Simulation summary

Within r2SCAN+rVV10 with HSE06 band edges, monoclinic LiTa₃O₈(010) covered by hexagonal Re(101̄0) (remark: this method failed a lab check: a barrier's change between two metals on one substrate) is found to have an electron barrier of 0.527 eV and a hole barrier of 4.38 eV.
Within r2SCAN+rVV10, cubic NbIr₃(110) deposited on tetragonal ScVO₄(101) (remark: this method failed a lab check: work of separation) is found to have a work of separation of 1.91 J/m².
an YAs/Si(110) stack was studied in r²SCAN, where its interface energy equals 1.22 J/m².
a bilayer with WSe₂ on top of Mo₀.₇₅W₀.₂₅S₂ was studied in r2SCAN+rVV10 with HSE06 band edges (remark: this method failed a lab check: barrier for holes), where its hole barrier from the lower sheet into the upper equals -0.905 eV.
the rhombohedral KBiS₂(112̄0)/rhombohedral YOF(0001) heterojunction was studied in r2SCAN+rVV10 with HSE06 band edges, where its valence offset (film less substrate) equals 2.13 eV and its conduction offset (film less substrate) equals -2.84 eV.
tetragonal SrMoO₄(001) covered by cubic NdZn(110) was studied in r2SCAN+rVV10 with HSE06 band edges (remark: this method failed a lab check: a barrier's change between two metals on one substrate; 4f levels left out), where its electron barrier equals 0.464 eV and its hole barrier equals 4.72 eV.
cubic NbN(100) deposited on rhombohedral Bi₂GeTe₄(0001) was studied in r2SCAN+rVV10 (remark: this method failed a lab check: work of separation), where its work of separation equals 0.628 J/m².
the Mo(110)/1L WSSe (Se side down) contact was studied in r2SCAN+rVV10, where its unrelaxed work of separation equals 1.38 J/m², its spacing equals 2.53 Å, its work function of the contact equals 4.68 eV and its change of vacuum level on adding the sheet equals 0.169 eV.
cubic TiIr₃(100) deposited on cubic GaSb(100) was studied in r2SCAN+rVV10, where its shortest distance across equals 2.49 Å and its interface dipole equals 0.724 eV.
the rhombohedral AgScO₂(112̄0)/TiO₂(100) (P4₂/mnm) heterojunction was studied in r2SCAN+rVV10 with HSE06 band edges, where its valence offset (film less substrate) equals 0.794 eV and its conduction offset (film less substrate) equals 0.942 eV.
cubic Pt(111) deposited on cubic Na(110), lattice match 2 was studied in r2SCAN+rVV10, where its work of separation equals 2.12 J/m², its shortest distance across equals 2.69 Å and its contact potential equals 2.91 eV.
Within r2SCAN+rVV10, cubic HfIr₃(100) deposited on cubic HfN(100) is found to have a work of separation of 4.31 J/m², a shortest distance across of 2.23 Å and a contact potential of 2.99 eV.